Computed values

A surface Ti atom (bonded to 4 O, and to O of the adsorbate; 1.6 Å below the adsorbate-free surface's top heavy atom) beside the adsorbed product of the step OH* + HCOOH → O2CH* + H2O on hydroxylated anatase TiO2(001), with 4.7 terminal OH per nm² (coverage 0.78 per nm²) was studied in r2SCAN ΔSCF on r2SCAN+rVV10 geometries (remark: the real surface's full reconstruction is left out; the product may have lower forms; less sure for a transition metal in a compound), where its Ti 2p3/2 core-level shift with respect to the substrate line equals -0.35 eV, its initial-state contribution to the Ti 2p3/2 core-level shift relative to the substrate peak equals -0.69 eV and its screening component of the substrate-referenced titanium 2p3/2 binding-energy shift equals 0.34 eV.
Within PBEsol ΔSCF on r2SCAN+rVV10 geometries, a surface Ti atom (bonded to 5 N, and to Cl of the adsorbate; level with the adsorbate-free surface's top heavy atom; one of 2 alike) beside intact adsorbed SOCl2 on pristine TiN(100) (surface concentration Γ = 0.86 nm⁻²) (remark: its lab check passed, but had no case like this; partly dissociated, with a bond stretched by over 18%; at best metastable, as a reacted form is lower) is found to have a Ti 2p3/2 core-level shift with respect to the substrate line of 0.23 eV.
A surface Ti atom (bonded to 8 Si, and to Si of the adsorbate; level with the adsorbate-free surface's top heavy atom; one of 2 alike) beside reacted SiI4 (split into Si (on Si and Ti) and 4 × I (on Ti)) on bare C54-TiSi2(001) (coverage 0.64 per nm²) was studied in RPBE ΔSCF on r2SCAN+rVV10 geometries (remark: its lab check passed, but had no case like this; the thin slab distorts; the surface is metastable, as it has a lower form; other products may be lower), where its Ti 2p3/2 core-level shift with respect to the substrate line equals 0.52 eV.